DFT results

Within HSE, Rb2KSbF6 in R3 is found to have a calculated energy gap of 5.91 eV.